Simulation summary

HSE06-D3(BJ)//r2SCAN+rVV10 predicts that the etch step (*O)2SiF2 + HCl(g) + NH3(g) → (*O)SiClF2 + *OH + NH3(g) (HCl breaking the Si-O back bond, with NH3 as the proton's relay) on (0001) face of alpha-quartz SiO₂ bearing 9.7 geminal silanols per square nanometer (lateral cell size: 1.44 nm²) (remark: r2SCAN+rVV10 missed its lab check on barriers; a higher saddle may lie on the way; the saddle covers only a later part of the step) has a transition-state energy (relative to the separated reactants) of 0.35 eV.